Computed values

- gas-phase reaction TiCp(OMe)3 + NH3 → Ti(NH2)(OMe)3 + CpH: PBE0-D3(BJ) magnitude of the imaginary frequency at the transition state 1132 cm⁻¹, N···H separation in the TS structure for the bond undergoing scission 1.386 Å, Ti···C separation in the TS structure for the bond undergoing scission 3.880 Å, interatomic distance between carbon and hydrogen in the transition state, for the bond that forms 1.355 Å, interatomic distance between titanium and nitrogen in the transition state, for the bond that forms 2.012 Å
- gas-phase reaction AlH2(tBu) → AlH3 + Me2C=CH2: PBE0-D3(BJ) magnitude of the imaginary frequency at the transition state 815 cm⁻¹, C···H separation in the TS structure for the bond undergoing scission 1.676 Å, Al···C separation in the TS structure for the bond undergoing scission 2.140 Å, interatomic distance between aluminum and hydrogen in the transition state, for the bond that forms 1.669 Å
- gas-phase reaction La(OMe)3 → LaH(OMe)2 + HCHO: PBE0-D3(BJ) magnitude of the imaginary frequency at the transition state 163 cm⁻¹, C···H separation in the TS structure for the bond undergoing scission 2.916 Å, La···O separation in the TS structure for the bond undergoing scission 2.655 Å, interatomic distance between lanthanum and hydrogen in the transition state, for the bond that forms 2.215 Å
- gas-phase reaction ZnCl(NiPr2) → ZnHCl + iPrN=CMe2: PBE0-D3(BJ) magnitude of the imaginary frequency at the transition state 778 cm⁻¹, C···H separation in the TS structure for the bond undergoing scission 1.607 Å, Zn···N separation in the TS structure for the bond undergoing scission 1.993 Å, interatomic distance between zinc and hydrogen in the transition state, for the bond that forms 1.710 Å
- gas-phase reaction Hf(iPr)4 → HfH(iPr)3 + propene: PBE0-D3(BJ) magnitude of the imaginary frequency at the transition state 96 cm⁻¹, C···H separation in the TS structure for the bond undergoing scission 2.002 Å, Hf···C separation in the TS structure for the bond undergoing scission 2.577 Å, interatomic distance between hafnium and hydrogen in the transition state, for the bond that forms 1.871 Å
- gas-phase reaction Se(OMe)2 + NH3 → Se(NH2)(OMe) + MeOH: PBE0-D3(BJ) magnitude of the imaginary frequency at the transition state 234 cm⁻¹, N···H separation in the TS structure for the bond undergoing scission 1.514 Å, Se···O separation in the TS structure for the bond undergoing scission 2.154 Å, interatomic distance between oxygen and hydrogen in the transition state, for the bond that forms 1.038 Å, interatomic distance between selenium and nitrogen in the transition state, for the bond that forms 2.053 Å
- gas-phase reaction Ge(OMe)4 + NH3 → Ge(NH2)(OMe)3 + MeOH: PBE0-D3(BJ) magnitude of the imaginary frequency at the transition state 1079 cm⁻¹, N···H separation in the TS structure for the bond undergoing scission 1.237 Å, Ge···O separation in the TS structure for the bond undergoing scission 2.066 Å, interatomic distance between oxygen and hydrogen in the transition state, for the bond that forms 1.245 Å, interatomic distance between germanium and nitrogen in the transition state, for the bond that forms 1.949 Å
- gas-phase reaction Ta(OtBu)5 → Ta(OH)(OtBu)4 + Me2C=CH2: ωB97M-V magnitude of the imaginary frequency at the transition state 236 cm⁻¹, C···H separation in the TS structure for the bond undergoing scission 1.144 Å, O···C separation in the TS structure for the bond undergoing scission 2.856 Å, interatomic distance between oxygen and hydrogen in the transition state, for the bond that forms 1.754 Å
- gas-phase reaction InH2(SH) → InH + H2S: PBE0-D3(BJ) magnitude of the imaginary frequency at the transition state 1003 cm⁻¹, In···H separation in the TS structure for the bond undergoing scission 1.766 Å, In···S separation in the TS structure for the bond undergoing scission 2.734 Å, interatomic distance between sulfur and hydrogen in the transition state, for the bond that forms 1.912 Å
- the gas-phase reaction Y(Me-amd)3 + H2O → Y(OH)(Me-amd)2 + HMe-amd, Me-amd: N,N'-dimethylacetamidinato: PBE0-D3(BJ) magnitude of the imaginary frequency at the transition state 718 cm⁻¹, O···H separation in the TS structure for the bond undergoing scission 1.181 Å, Y···N separation in the TS structure for the bond undergoing scission 2.715 Å, interatomic distance between nitrogen and hydrogen in the transition state, for the bond that forms 1.302 Å, interatomic distance between yttrium and oxygen in the transition state, for the bond that forms 2.304 Å
- gas-phase reaction Al(CH3CH(CH2)CH3)Br2 → Al(CH3)Br2 + CH3CHCH2: PBE0-D3(BJ) absolute value of the TS imaginary frequency 470 cm⁻¹, r‡(C–C), breaking bond 2.14 Å, TS Al···C distance (bond cleavage) 1.986 Å, Al-C separation at the saddle point for the nascent bond 2.093 Å
- gas-phase reaction Ge(OiPr)4 + NH3 → Ge(NH2)(OiPr)3 + iPrOH: PBE0-D3(BJ) magnitude of the imaginary frequency at the transition state 1093 cm⁻¹, N···H separation in the TS structure for the bond undergoing scission 1.234 Å, Ge···O separation in the TS structure for the bond undergoing scission 2.080 Å, interatomic distance between oxygen and hydrogen in the transition state, for the bond that forms 1.249 Å, interatomic distance between germanium and nitrogen in the transition state, for the bond that forms 1.948 Å
- gas-phase reaction Zr(nPr)(NMe2)3 → ZrH(NMe2)3 + propene: PBE0-D3(BJ) magnitude of the imaginary frequency at the transition state 311 cm⁻¹, C···H separation in the TS structure for the bond undergoing scission 1.812 Å, Zr···C separation in the TS structure for the bond undergoing scission 2.572 Å, interatomic distance between zirconium and hydrogen in the transition state, for the bond that forms 1.912 Å
- gas-phase reaction SeH(NEtMe) → Se + HNEtMe: PBE0-D3(BJ) magnitude of the imaginary frequency at the transition state 1486 cm⁻¹, Se···H separation in the TS structure for the bond undergoing scission 1.570 Å, Se···N separation in the TS structure for the bond undergoing scission 1.990 Å, interatomic distance between nitrogen and hydrogen in the transition state, for the bond that forms 1.436 Å
- gas-phase reaction Mg(EtCp)2 + NH3 → Mg(EtCp)(NH2) + EtCpH: PBE0-D3(BJ) magnitude of the imaginary frequency at the transition state 270 cm⁻¹, N···H separation in the TS structure for the bond undergoing scission 1.733 Å, Mg···C separation in the TS structure for the bond undergoing scission 3.274 Å, interatomic distance between carbon and hydrogen in the transition state, for the bond that forms 1.186 Å, interatomic distance between magnesium and nitrogen in the transition state, for the bond that forms 1.977 Å
- gas-phase reaction Al(N(CH3)2)2(CH3O) → AlH(N(CH3)2)(CH3O) + CH3NCH2: PBE0-D3(BJ) absolute value of the TS imaginary frequency 541 cm⁻¹, TS C···H distance (bond cleavage) 1.771 Å, TS Al···N distance (bond cleavage) 1.964 Å, Al-H separation at the saddle point for the nascent bond 1.717 Å
- gas-phase reaction LaMe3 + NH3 → LaMe2(NH2) + CH4: PBE0-D3(BJ) magnitude of the imaginary frequency at the transition state 1294 cm⁻¹, N···H separation in the TS structure for the bond undergoing scission 1.302 Å, La···C separation in the TS structure for the bond undergoing scission 2.657 Å, interatomic distance between carbon and hydrogen in the transition state, for the bond that forms 1.481 Å, interatomic distance between lanthanum and nitrogen in the transition state, for the bond that forms 2.441 Å
- gas-phase reaction Si(NEt2)4 → Si(NHEt)(NEt2)3 + C2H4: PBE0-D3(BJ) magnitude of the imaginary frequency at the transition state 586 cm⁻¹, C···H separation in the TS structure for the bond undergoing scission 1.798 Å, N···C separation in the TS structure for the bond undergoing scission 1.575 Å, interatomic distance between nitrogen and hydrogen in the transition state, for the bond that forms 1.110 Å
- the gas-phase reaction TiCp2Me2 + H2 → TiCpHMe2 + CpH: PBE0-D3(BJ) magnitude of the imaginary frequency at the transition state 749 cm⁻¹, interatomic distance of the breaking hydrogen-hydrogen bond in the transition structure 1.087 Å, Ti···C separation in the TS structure for the bond undergoing scission 2.517 Å, interatomic distance between carbon and hydrogen in the transition state, for the bond that forms 1.355 Å, interatomic distance between titanium and hydrogen in the transition state, for the bond that forms 1.769 Å
- gas-phase reaction Zn(NiPr2)2 → Zn(NHiPr)(NiPr2) + propene: PBE0-D3(BJ) magnitude of the imaginary frequency at the transition state 957 cm⁻¹, C···H separation in the TS structure for the bond undergoing scission 1.711 Å, N···C separation in the TS structure for the bond undergoing scission 1.551 Å, interatomic distance between nitrogen and hydrogen in the transition state, for the bond that forms 1.144 Å
- the gas-phase reaction Al(N(CH3)2)2(MeCp) → AlH(N(CH3)2)(MeCp) + CH3NCH2: PBE0-D3(BJ) absolute value of the TS imaginary frequency 460 cm⁻¹, TS C···H distance (bond cleavage) 1.86 Å, TS Al···N distance (bond cleavage) 1.988 Å, Al-H separation at the saddle point for the nascent bond 1.709 Å
- gas-phase reaction WF6 + SiH4 → WHF5 + SiH3F: PBE0-D3(BJ) magnitude of the imaginary frequency at the transition state 174 cm⁻¹, Si···H separation in the TS structure for the bond undergoing scission 1.682 Å, W···F separation in the TS structure for the bond undergoing scission 2.085 Å, interatomic distance between tungsten and hydrogen in the transition state, for the bond that forms 1.825 Å, interatomic distance between fluorine and silicon in the transition state, for the bond that forms 1.866 Å
- gas-phase reaction Hf(NMe2)3(O2CH) → HfH(NMe2)3 + CO2: PBE0-D3(BJ) magnitude of the imaginary frequency at the transition state 205 cm⁻¹, C···H separation in the TS structure for the bond undergoing scission 1.955 Å, Hf···O separation in the TS structure for the bond undergoing scission 2.550 Å, interatomic distance between hafnium and hydrogen in the transition state, for the bond that forms 1.923 Å
- gas-phase reaction AlHMe2 + HF → AlMe2F + H2: ωB97M-V magnitude of the imaginary frequency at the transition state 431 cm⁻¹, F···H separation in the TS structure for the bond undergoing scission 1.033 Å, Al···H separation in the TS structure for the bond undergoing scission 1.699 Å, H-H distance of the forming bond at the TS 1.266 Å, interatomic distance between aluminum and fluorine in the transition state, for the bond that forms 2.002 Å